reaction Ru(EtCp)(dmpd)* → Ru(cyclo[C(CHCH3)CHCHCHCH])(dmpd)* + H* on Ru(0001) precovered with 5.0 O per nm², 1.59 nm² cell, dmpd: 2,4-dimethylpentadienyl
functional: harmonic transition-state theory on r²SCAN+rVV10//rev-vdW-DF2
remark: the same calculation in rev-vdW-DF2 missed its lab check on clean surfaces' barriers; the barrier may be too high, as the path starts above the reactants' lowest state; any barrier to entering the layer is left out; may be too fast, as any rise to the separated fragments isn't counted
log10 of the reactive sticking probability at 300 °C, assuming no blocking by the layer: 0.0